HSE predicts that the bismuth-vacancy pair (Bi_Ge–V_Ge) in diamond-cubic Ge (space group Fd3̄m) (at the measured lattice, charge -2, spin 1/2, about Cs symmetry, nucleus: Ge with 4 Ge at 2.45 to 2.46 Å, 4.24 Å from the atom with the most spin, mean of 2 alike) (remark: probably depends on the cell's size; sensitive to the k-mesh; the isotropic part lacks core polarization) has an a_iso(⁷³Ge) of -3.28 MHz and an anisotropic ⁷³Ge hyperfine coupling constant b (A∥ = a + 2b) of -1.12 MHz.
r2SCAN with HSE06 band edges gives substitutional ruthenium on the carbon site (Ru_C) in C1 N4 Si2 (space group Aea2) (remark: less sure for a partly filled d or f shell; the host's gap may be too narrow) a (+/0) donor level above the valence band of 2.09 eV, a donor ionization energy (+/0) of 3.68 eV, an acceptor ionization energy (0/−) of 2.71 eV and a (0/−) acceptor level below the conduction band of 3.06 eV.
r2SCAN ΔSCF on r2SCAN+rVV10 geometries predicts that a surface O atom (bonded to H and 2 Al, and to Al of the adsorbate; donating 2 H bonds to O; level with the adsorbate-free surface's top heavy atom; one of 3 alike) beside intact adsorbed AlI3 on hydroxylated α-Al₂O₃(0001) surface with 15.3 bridging OH groups per nm² (surface coverage 0.73 nm⁻²) (remark: its lab check passed, but had no case like this) has an O 1s BE (vs. E_vac of the adsorbate-free surface, one-point calibration to experiment) of 536.30 eV, an O 1s binding energy shift relative to the substrate peak of 2.06 eV, an initial-state part of BE(O 1s) − BE(substrate O 1s) of 1.65 eV and a final-state contribution to the O 1s core-level shift relative to the substrate peak of 0.41 eV.
HSE06 on r2SCAN+rVV10 geometries gives S-site-doped 2H-WS₂ (P63/mmc) with an atomic ratio C/(S + C) of 2.08% (7.7×10²⁰ cm⁻³) (layered crystal in bulk form, neutral dopant superlattice, r2SCAN+rVV10 cell parameters of the undoped host, SOC excluded) (remark: not checked against measurements) a shift of the lowest split CBM level upon doping of 0.031 eV, a spectral weight of the lowest level of the split conduction band edge of 61 %, a ΔE of the second-lowest split CBM level (doped minus undoped) of 0.106 eV, a spectral weight of the second-lowest sublevel of the split CBM of 21 %, a dopant-induced energy shift of the third-lowest level arising from conduction-band-edge splitting of 0.335 eV and a share of spectral weight in the third-lowest sublevel of the split CBM of 9 %.
HSE06 at r2SCAN's lattice gives the arsenic-sulfur pair (As_Si–S_Si) in diamond cubic Si (space group Fd3̄m) (+1 charge state, C_3v configuration) an average S–Si bond length (3 bonds of the defect S, 64-site supercell, single k-point) of 2.277 Å.
r²SCAN predicts that Cl on N's site in wurtzite AlN (space group P63mc) (net spin 1 μB at charge +1 and 0 μB at charge 0, in a metastable form at charge 0) (remark: such values missed their lab check) has an E(q = +1, Req of q = 0) − E(q = +1, Req of q = +1) of 1.11 eV, a SHR in charge state +1, from the geometry of charge state 0 of 18, an effective phonon energy at charge +1, +1/0 configuration coordinate of 58 meV, an E(q = 0, Req of q = +1) − E(q = 0, Req of q = 0) of 0.78 eV, a SHR in charge state 0, from the geometry of charge state +1 of 12 and an effective phonon energy at charge 0, +1/0 configuration coordinate of 58 meV.
transition-state theory with Eckart tunneling on CCSD(T)//ωB97X-D3(BJ) predicts that the gas-phase protolysis MoOCl4 + PH3 → MoO(PH2)Cl3 + HCl (remark: the same calculation in ωB97M-V missed its lab check on rates; its basis overbinds saddles with such heavy atoms, so the barrier is probably too low) has a log₁₀ of the rate coefficient in cm³ molecule⁻¹ s⁻¹ at 100 °C in the high-pressure limit of -22.0, a log₁₀ of the rate coefficient in cm³ molecule⁻¹ s⁻¹ at 200 °C in the high-pressure limit of -20.2, a log₁₀ of the rate coefficient in cm³ molecule⁻¹ s⁻¹ at 300 °C in the high-pressure limit of -19.0 and a log₁₀ of the rate coefficient in cm³ molecule⁻¹ s⁻¹ at 400 °C in the high-pressure limit of -18.1.
PBE0-D3(BJ) on r2SCAN+rVV10 geometries predicts that the reaction Si-H + NH3 → Si-NH2 + H2 of one molecule with one Si-H bond in Si₅₂N₅₆H₁₆ supercell representing Si-rich amorphous SiN:H with 13 at% H (one site selected for low TS energy, d(Si–H) = 1.49 Å, attacked Si with 2 H and 2 N neighbors, leaving H with 1 Si) (remark: barely checked against measurements; the glass is a bond-switching model; other bonds change too; probably about 0.2 eV too low, to judge by coupled cluster on molecules) has an ETS (vs. free gas + empty glass) of 0.69 eV and an E_act with respect to the molecule's most favorable state next to the bond of 1.00 eV.
HSE06 (partly with r2SCAN force constants) + T-matrix and Boltzmann transport predicts that substitutional hydrogen on the selenium site (H_Se) in zinc-blende ZnSe (charge state +1, off-center H, free-carrier scattering neglected, defect concentration 1×10²⁰ cm⁻³) (remark: the same calculation in r2SCAN missed its lab check on dopants that give free carriers; the defect's scattering is probably a little low) has a thermal conductivity (lattice part, 200 K) of 12.6 W m⁻¹ K⁻¹, a thermal conductivity (lattice part, 400 K) of 7.58 W m⁻¹ K⁻¹ and a thermal conductivity (lattice part, 600 K) of 5.35 W m⁻¹ K⁻¹.
HSE06 on r2SCAN geometries gives an O atom (bonded to 4 In at 2.11 to 2.44 Å) in indium zinc oxide (amorphous, 5 In per 1 Zn) (sample 4, generated by quenching, no defect introduced) (remark: such values missed their lab check; a learned potential made the glass) a ¹⁷O C_Q of 2.24 MHz.
r2SCAN+rVV10 gives the band of the wag of NH2 bonded to two Mo (mixed with the twist of NH2 bonded to two Mo; the higher in wavenumber of 2 such; one mode per cell) at the reacting site after the step N2H4 → NH2* + NH2* (N2H4 dissociates at its N-N bond) on adsorbate-free Mo(110) (computational cell 1.1 nm² in area) (remark: the product may have lower forms) a participation of the named motion in the band of 61 %.
HSE predicts that interstitial H in amorphous In2O3 (in cells of 150 atoms) (remark: a learned potential made the glass; not checked against measurements; some of its traps are shallow in r2SCAN, and may ionise in a larger cell) has a site-to-site standard deviation of the energy difference between the OH configuration with two adjacent trapped electrons and the hydride configuration (q = -1) of 0.61 eV.
DD-RSH-CAM gives interstitial Ru in Dy2O3 (space group Ia-3) (remark: a lower state may be missing; this method missed its lab check on levels) a FWHM at 300 K of the luminescence from electron capture by a centre of charge +3 of 0.63 eV.
HISS predicts that interstitial O near the interface of Al2O3 on cation-terminated In0.5Ga0.5As(001) (3.0 Å into the In0.5Ga0.5As from interface 2, the lower cation-terminated (001) face of In0.5Ga0.5As against Al2O3, bonded to 1 As + 1 Ga at charge 0, bonded to 2 Al + 1 Ga at charge -2, Fermi level at the VBM of In0.5Ga0.5As, against O2 molecules) (remark: one site in one model; not checked against measurements) has a defect formation energy in charge state 0 of -1.48 eV.
r²SCAN predicts that an O atom (neighbours Zn at 1.98 Å (which has 5 O), In at 2.07 Å (6 O), In at 2.08 Å (4 O); 2.6 Å from the defect) at an O vacancy with one H 3.4 Å away (charge 0; as H on metal; the missing O was bonded to 3 In and 1 Zn; the metals nearest to the vacant site are Ga at 1.7 Å, In at 1.8 Å, In at 2.3 Å, Zn at 2.9 Å and In at 3.6 Å) in amorphous 2:1:1 indium-gallium-zinc oxide (remark: not checked against measurements; a learned potential made the glass; this form is never the stable one in HSE06) has a contact hyperfine parameter for O-17 of -49.0 MHz, a smallest-magnitude principal value of the ¹⁷O hyperfine tensor of -36.7 MHz, an intermediate-magnitude principal value of the ¹⁷O hyperfine tensor of -37.4 MHz and a ¹⁷O hyperfine coupling Azz (largest-magnitude principal value) of -73.0 MHz.
HSE06 on r2SCAN geometries predicts that an O atom (bonded to 4 Zn; 2.55 Å from the defect) at an O vacancy with one H 2.7 Å away (charge -1; as H on metal; the missing O was bonded to 4 Zn; the metals nearest to the vacant site are Zn at 1.6 Å, Zn at 1.7 Å, Zn at 1.7 Å, Zn at 2.8 Å and Zn at 3.1 Å) in indium zinc oxide (amorphous, 1 In per 5 Zn) (remark: such values missed their lab check; a learned potential made the glass; metals trap two of the electrons, and in HSE06 such forms are almost never as stable as charge +1) has a ¹⁷O C_Q of 2.33 MHz.
GGA-PBEsol predicts that the band of the rock of CH3 bonded to Si (the highest in wavenumber of 3 such; 3 modes per cell) at the reacting site after the step N-H* + SiMe3(NMe2) → N-SiMe3* + HNMe2 on β-Si₃N₄(101̄0) (NH₂: 4.5 nm⁻², NH: 4.5 nm⁻²) (computational cell 1.3 nm² in area) (remark: not checked against measurements; the product may have lower forms) has an IR intensity per cell with the field normal to the surface of 57 km/mol.
ωB97X-D3(BJ) gives WH₃Cl₃ + SiH₄ → WH₄Cl₂ + SiH₃Cl (gas-phase ligand exchange) a reacting W-Cl bond length in reactant 1 of 2.26 Å, a Mayer bond order of the reacting W-Cl bond in the first reactant of 1.15, a Hirshfeld partial charge on the W atom of the first reactant of 0.44 e, a reacting Si-H bond distance in reactant 2 of 1.48 Å, a Mayer bond order of the reacting Si-H bond in the second reactant of 0.96 and a q(Si) (Hirshfeld, second reactant) of 0.29 e.
HISS predicts that the zirconium-hydrogen pair (Zr_Si–Hᵢ) in low quartz (SiO₂) (M_tot = 1 μ_B at q = 0, M_tot = 0 μ_B at q = -1, metastable state at q = -1) (remark: one charge is never the lowest (negative U); this method missed its lab check) has an acceptor ionization energy (0/−) of 6.35 eV and a (0/−) acceptor level below the conduction band of 2.62 eV.
GGA-PBEsol predicts that randomly distributed Nb_Rh substitutional defects in Rh (space group Fm3̄m) (defect-to-lattice-site ratio 12.0:100) has a ρ_calc of 12.1 g/cm^3 and a relative volume difference from the pristine crystal with the same number of sites (uncertain by 0.5 percentage points or more) of 3.6 %.
HISS gives an interstitial C defect in the near-interface region of a SiO₂/4H-SiC(112̄0) stack (a-SiO₂, distance to interface 2 = 2.5 Å, q = +2: bonds to 2 O + 1 Si, q = -2: bonds to 2 O + 1 Si) (remark: one site in one model; includes a wider rearrangement of the stack; its rebonding leaves an atom further out short of a bond; the defect moves or rebonds away from this site; the same calculation in HSE06 missed its lab check) an effective correlation energy U for defect charge q = 0 of 1.72 eV.
optB86b-vdW on r2SCAN geometries predicts that substitutional gold on the carbon site (Au_C) in C1 Ta2 (space group P3̄m1) (chemical potentials bounded by the elemental phases or spontaneous vacancy formation, competing compounds not considered) (remark: not checked against measurements) has a solution energy of Au under Ta-rich conditions, relative to bulk Au of 5.96 eV and a solution energy of Au under C-rich conditions, relative to bulk Au of 7.95 eV.
HSE gives near-interfacial V_O defect with one Cl atom added, a-HfO₂ on a-SiO₂ (within non-crystalline HfO₂, 2.7 Å from interface no. 1) (remark: one site in one model; a metastable level; the glass itself may hold the carrier; this method missed its lab check) a thermodynamic transition level ε(+2/+1) relative to the valence band maximum of amorphous HfO₂ of 0.53 eV, a thermodynamic transition level ε(-1/-2) relative to the valence band maximum of amorphous HfO₂ of 5.08 eV and a thermodynamic transition level ε(-2/-3) relative to the valence band maximum of amorphous HfO₂ of 5.04 eV.
HSE gives Nb on Hf's site next to Zr on Hf's site in monoclinic HfO2 (space group P21/c) (charge 0, spin 1/2, about C1 symmetry, nucleus: Hf with 7 O at 2.04 to 2.26 Å, 3.29 Å from the atom with the most spin) (remark: hardly checked against measurements for such a metal; the isotropic part lacks core polarization) a principal component of A(¹⁷⁷Hf) with the smallest absolute value of 6.64 MHz, a ¹⁷⁷Hf principal hyperfine coupling constant (middle by magnitude) of 6.96 MHz and a ¹⁷⁷Hf A-tensor eigenvalue of largest magnitude of 7.67 MHz.
rev-vdW-DF2 predicts that an ordered monolayer of the carboxylic acid C5H10O2 (R-COOH → RCOO* + ½ H2, R = butyl) on uncoated ZrN(100) substrate (molecules packed at 3.18 per nm², 1 to a cell) has a total number of gauche linkages in the tails of 0 per cell, a mean number of surface anchoring bonds of 2 per molecule and a bond length ⟨r(O_mol–Zr_surf)⟩ of 2.21 Å.
PBE0-D3(BJ) on r2SCAN+rVV10 geometries gives the reaction Si-N + CH3OH → Si-OCH3 + H-N of one molecule with one Si-N bond in amorphous Si2N2O (at one 1.72 Å bond picked for a low transition state, with the attacked Si bonded to 1 O and 3 N, and the leaving N to 3 Si at angles of 87° and 122° to the bond) (remark: the same calculation in r2SCAN+rVV10 missed its lab check on reaction energies; a learned potential made the glass; the attacked bond doesn't fully break) a ΔEr with respect to the isolated gas molecule and the empty glass host (exothermic if < 0) of 0.18 eV.
DD-RSH-CAM gives substitutional manganese on the magnesium site (Mn_Mg) in Mg1 Se2 Zn1 (space group P4̄m2) (ordered phase of the alloy) (remark: this charge state isn't settled) a nearest-neighbour distance dNN of Mn (neighbour: Se), charge +1 of 2.53 Å, an off-center distance of the Mn dopant, charge state +1 of 0.03 Å, a nearest-neighbour distance dNN of Mn (neighbour: Se), charge 0 of 2.57 Å and an off-center distance of the Mn dopant, charge state 0 of 0.01 Å.
ωB97M-V//ωB97X-D3(BJ) gives the gas-phase silylation Ni(Me-amd)2 + SiH4 → Ni(Me-amd)(SiH3) + HMe-amd (HMe-amd: N,N'-dimethylacetamidine, Me-amd: N,N'-dimethylacetamidinate) a κ(Eckart, 100 °C) at the highest triplet-path TS of 1, a κ(Eckart, 200 °C) at the highest triplet-path TS of 1, a κ(Eckart, 300 °C) at the highest triplet-path TS of 1 and a κ(Eckart, 400 °C) at the highest triplet-path TS of 1.
RPBE//rev-vdW-DF2 gives the reaction SiH3CH3* → SiH2CH3* + H* on Ni/Si-terminated NiSi(111) precovered with 1.9 (Cp) per nm² (1.54 nm² cell) (remark: not checked against measurements; an adsorbed state may be short-lived) a ΔE_rxn (species adsorbed separately) of -1.14 eV.
r²SCAN predicts that Ti-site Al at the Σ5 (310)[001] symmetric tilt grain boundary of cubic rock-salt TiN (solute at the most compressed Ti site of the GB, 1 atom per 0.57 nm²) (remark: not checked against measurements) has an impurity segregation energy with respect to a substitutional lattice site in bulk TiN (negative if bound) of -0.04 eV.
LAK on r2SCAN geometries predicts that F-43m ZnTe containing 2.8×10²⁰ cm⁻³ of Li_Zn defects (1.56% of Zn sites) (periodic impurity array (q = 0), undoped r2SCAN+rVV10 latt. params., w/o SOC) (remark: not checked against measurements) has a free-hole count per dopant of 1.
rev-vdW-DF2 predicts that a bilayer of MoSiGeN4 (N-Ge-N-Mo-N-Si-N from the bottom) on WSi2N4 sliding from AbBcBbA BaAcAaB to AbBcBbA CbBaBbC stacking (sites lettered from the bottom, anions in capitals, strained to a common lattice) (remark: not checked against measurements; this method probably binds layers somewhat too strongly) has an interlayer binding energy (in AbBcBbA BaAcAaB stacking) of 24.37 meV/Å², a sliding barrier (out of AbBcBbA BaAcAaB stacking) of 35.91 meV per unit cell, a sliding barrier per area (out of AbBcBbA BaAcAaB stacking) of 4.828 meV/Å² and a sliding barrier (out of AbBcBbA CbBaBbC stacking) of 0.93 meV per unit cell.